With scalar-relativistic LDA, we obtain for a free pair of neutral beryllium and germanium atoms (lowest electronic state found, relative to the separate atoms) (remark: not checked against measurements) an interatomic potential at 0.35 Å of 733.5 eV, an interatomic potential at 0.4 Å of 533.5 eV, an interatomic potential at 0.45 Å of 395.0 eV, an interatomic potential at 0.5 Å of 294.0 eV, an interatomic potential at 0.6 Å of 165.5 eV and an interatomic potential at 0.7 Å of 97.16 eV.
With scalar-relativistic MP2, we obtain for an isolated pair of neutral C and In atoms (lowest electronic state found, relative to the separate atoms) (remark: not checked against measurements) an interatomic potential at 1.6 Å of 1.131 eV, an interatomic potential at 1.8 Å of -1.438 eV and an interatomic potential at 2 Å of -2.530 eV.
With scalar-relativistic MP2, we obtain for a free pair of neutral bromine and lutetium atoms (lowest electronic state found, relative to the separate atoms) (remark: not checked against measurements) an interatomic potential at 2.2 Å of -4.452 eV.
With scalar-relativistic PBE0, we obtain for a free pair of neutral tellurium and cesium atoms (lowest electronic state found, relative to the separate atoms) (remark: not checked against measurements) an interatomic potential at 2.4 Å of 0.522 eV, an interatomic potential at 2.6 Å of -1.019 eV and an interatomic potential at 2.8 Å of -1.790 eV.
With scalar-relativistic PBE0, we obtain for a free pair of neutral gallium and thallium atoms (lowest electronic state found, relative to the separate atoms) (remark: not checked against measurements) an interatomic potential at 0.8 Å of 537.9 eV, an interatomic potential at 0.9 Å of 335.1 eV and an interatomic potential at 1 Å of 211.8 eV.
With scalar-relativistic PBE0, we obtain for a free pair of neutral cobalt and lutetium atoms (lowest electronic state found, relative to the separate atoms) (remark: not checked against measurements) an interatomic potential at 0.3 Å of 10467.6 eV, an interatomic potential at 0.35 Å of 6927.6 eV, an interatomic potential at 0.4 Å of 4664.6 eV, an interatomic potential at 0.45 Å of 3227.0 eV, an interatomic potential at 0.5 Å of 2296.4 eV and an interatomic potential at 0.6 Å of 1227.5 eV.
Calculations on an isolated pair of neutral Hf and Ta atoms (lowest electronic state found, relative to the separate atoms) with scalar-relativistic PBE0 (remark: not checked against measurements; lacks spin-orbit coupling, which matters here) yield an interatomic potential at 1.1 Å of 153.9 eV, an interatomic potential at 1.2 Å of 93.91 eV, an interatomic potential at 1.3 Å of 57.25 eV, an interatomic potential at 1.4 Å of 34.10 eV, an interatomic potential at 1.5 Å of 19.68 eV and an interatomic potential at 1.6 Å of 10.83 eV.
Calculations on an isolated pair of neutral Zn atoms (lowest electronic state found, relative to the separate atoms) with scalar-relativistic CCSD(T) (remark: not checked against measurements) yield an interatomic potential at 1.4 Å of 17.12 eV, an interatomic potential at 1.5 Å of 11.45 eV, an interatomic potential at 1.6 Å of 7.747 eV, an interatomic potential at 1.8 Å of 3.644 eV, an interatomic potential at 2 Å of 1.761 eV and an interatomic potential at 2.2 Å of 0.869 eV.
With scalar-relativistic r²SCAN, we obtain for a free pair of neutral nitrogen and hafnium atoms (lowest electronic state found, relative to the separate atoms) (remark: not checked against measurements; lacks spin-orbit coupling, which matters here) an interatomic potential at 0.8 Å of 130.6 eV, an interatomic potential at 0.9 Å of 73.61 eV, an interatomic potential at 1 Å of 40.49 eV, an interatomic potential at 1.1 Å of 21.16 eV, an interatomic potential at 1.2 Å of 9.578 eV and an interatomic potential at 1.3 Å of 2.506 eV.
With scalar-relativistic ωB97M-V, we obtain for a free pair of neutral copper and niobium atoms (lowest electronic state found, relative to the separate atoms) (remark: not checked against measurements) an interatomic potential at 0.3 Å of 7675.9 eV, an interatomic potential at 0.35 Å of 5150.9 eV, an interatomic potential at 0.4 Å of 3584.0 eV, an interatomic potential at 0.45 Å of 2549.1 eV, an interatomic potential at 0.5 Å of 1866.1 eV and an interatomic potential at 0.6 Å of 1026.6 eV.
Calculations on an isolated pair of neutral Ar and La atoms (lowest electronic state found, relative to the separate atoms) with scalar-relativistic CCSD(T) (remark: not checked against measurements) yield an interatomic potential at 0.9 Å of 265.2 eV, an interatomic potential at 1 Å of 183.7 eV, an interatomic potential at 1.1 Å of 127.0 eV, an interatomic potential at 1.2 Å of 87.76 eV, an interatomic potential at 1.3 Å of 61.70 eV and an interatomic potential at 1.4 Å of 43.82 eV.
Calculations on a free pair of neutral gallium and niobium atoms (lowest electronic state found, relative to the separate atoms) with scalar-relativistic ωB97M-V (remark: not checked against measurements) yield an interatomic potential at 0.7 Å of 595.4 eV, an interatomic potential at 0.8 Å of 352.7 eV, an interatomic potential at 0.9 Å of 220.0 eV, an interatomic potential at 1 Å of 141.1 eV, an interatomic potential at 1.1 Å of 91.39 eV and an interatomic potential at 1.2 Å of 59.40 eV.
Calculations on an isolated pair of neutral Y and Ru atoms (lowest electronic state found, relative to the separate atoms) with scalar-relativistic r²SCAN (remark: not checked against measurements) yield an interatomic potential at 1.3 Å of 36.89 eV, an interatomic potential at 1.4 Å of 19.93 eV, an interatomic potential at 1.5 Å of 9.422 eV, an interatomic potential at 1.6 Å of 3.067 eV, an interatomic potential at 1.8 Å of -2.564 eV and an interatomic potential at 2 Å of -3.833 eV.
With scalar-relativistic Hartree-Fock, we obtain for an isolated pair of neutral Sc and Cs atoms (lowest electronic state found, relative to the separate atoms) (remark: not checked against measurements) an interatomic potential at 1.2 Å of 95.62 eV, an interatomic potential at 1.3 Å of 69.03 eV, an interatomic potential at 1.4 Å of 50.10 eV, an interatomic potential at 1.5 Å of 37.00 eV, an interatomic potential at 1.6 Å of 27.32 eV and an interatomic potential at 1.8 Å of 15.00 eV.
Calculations on an isolated pair of neutral Rb and Zr atoms (lowest electronic state found, relative to the separate atoms) with scalar-relativistic LDA (remark: not checked against measurements) yield an interatomic potential at 0.7 Å of 726.7 eV, an interatomic potential at 0.8 Å of 459.6 eV, an interatomic potential at 0.9 Å of 299.8 eV, an interatomic potential at 1 Å of 198.2 eV, an interatomic potential at 1.1 Å of 132.6 eV and an interatomic potential at 1.2 Å of 89.45 eV.
With scalar-relativistic r²SCAN, we obtain for a free pair of neutral nitrogen and scandium atoms (lowest electronic state found, relative to the separate atoms) (remark: not checked against measurements; the basis may hold a barely bound electron too tightly) an interatomic potential at 0.5 Å of 385.9 eV.
Calculations on a free pair of neutral silicon and indium atoms (lowest electronic state found, relative to the separate atoms) with scalar-relativistic LDA (remark: not checked against measurements) yield an interatomic potential at 2 Å of -0.881 eV and an interatomic potential at 2.2 Å of -2.208 eV.
Calculations on an isolated pair of neutral Ar and Zr atoms (lowest electronic state found, relative to the separate atoms) with scalar-relativistic PBE0 (remark: not checked against measurements) yield an interatomic potential at 0.25 Å of 7840.6 eV, an interatomic potential at 0.3 Å of 5151.2 eV, an interatomic potential at 0.35 Å of 3592.5 eV, an interatomic potential at 0.4 Å of 2543.8 eV, an interatomic potential at 0.45 Å of 1807.3 eV and an interatomic potential at 0.5 Å of 1322.2 eV.
Calculations on an isolated pair of neutral P and Sc atoms (lowest electronic state found, relative to the separate atoms) with scalar-relativistic r²SCAN (remark: not checked against measurements) yield an interatomic potential at 1.6 Å of 3.292 eV, an interatomic potential at 1.8 Å of -1.087 eV and an interatomic potential at 2 Å of -2.838 eV.
Calculations on an isolated Sb⁰–Sb⁰ atom pair (lowest electronic state found, relative to the separate atoms) with scalar-relativistic r²SCAN (remark: not checked against measurements) yield an interatomic potential at 0.35 Å of 9517.2 eV, an interatomic potential at 0.4 Å of 6652.7 eV, an interatomic potential at 0.45 Å of 4834.6 eV, an interatomic potential at 0.5 Å of 3588.1 eV, an interatomic potential at 0.6 Å of 2034.1 eV and an interatomic potential at 0.7 Å of 1191.8 eV.
Calculations on an isolated pair of neutral Nb and Tl atoms (lowest electronic state found, relative to the separate atoms) with scalar-relativistic ωB97M-V (remark: not checked against measurements) yield an interatomic potential at 0.8 Å of 733.7 eV, an interatomic potential at 0.9 Å of 447.6 eV and an interatomic potential at 1 Å of 281.2 eV.
With scalar-relativistic ωB97M-V, we obtain for a free pair of neutral carbon and lanthanum atoms (lowest electronic state found, relative to the separate atoms) (remark: not checked against measurements) an interatomic potential at 0.45 Å of 932.7 eV, an interatomic potential at 0.5 Å of 688.6 eV, an interatomic potential at 0.6 Å of 391.8 eV, an interatomic potential at 0.7 Å of 236.7 eV, an interatomic potential at 0.8 Å of 148.3 eV and an interatomic potential at 0.9 Å of 92.53 eV.
With scalar-relativistic Hartree-Fock, we obtain for a free pair of neutral vanadium and cesium atoms (lowest electronic state found, relative to the separate atoms) (remark: not checked against measurements) an interatomic potential at 0.3 Å of 7989.1 eV, an interatomic potential at 0.35 Å of 5410.2 eV, an interatomic potential at 0.4 Å of 3822.1 eV, an interatomic potential at 0.45 Å of 2775.9 eV, an interatomic potential at 0.5 Å of 2024.9 eV and an interatomic potential at 0.6 Å of 1108.7 eV.
With scalar-relativistic MP2, we obtain for a free pair of neutral beryllium and tungsten atoms (lowest electronic state found, relative to the separate atoms) (remark: not checked against measurements) an interatomic potential at 0.15 Å of 8734.5 eV, an interatomic potential at 0.2 Å of 4810.8 eV, an interatomic potential at 0.25 Å of 2917.9 eV, an interatomic potential at 0.3 Å of 1903.0 eV, an interatomic potential at 0.35 Å of 1296.6 eV and an interatomic potential at 0.4 Å of 905.8 eV.